DFT results

Compound & Case & Theory & Remark & Result \\
\hline
amorphous InGaZnO4 (cooled at 270 K/ps) & nearest metal to an H on metal at an O vacancy holding one H (charge -1; with two electrons trapped on metals) & r2SCAN ΔSCF & not checked against measurements; a learned potential made the glass; most sites may ionize in a larger cell; some sites aren't minima in HSE06; some sites include a lasting rearrangement of the glass; most sites are probably less stable than at charge +1 & site-to-site variation (1σ) in the Ga 2p core-level shift across the 14 sites where the atom in question is Ga 0.22 eV \\
amorphous Ga-Zn oxide (Ga:Zn = 1:2) & metal atom (of those within 4 Å) whose 1s level changes most at interstitial H (charge +1) & LAK ΔSCF on r2SCAN geometries & not checked against measurements; a learned potential made the glass; most sites include a lasting rearrangement of the glass & site-to-site variation (1σ) in the Ga 2p core-level shift across the 10 sites where the atom in question is Ga 0.25 eV \\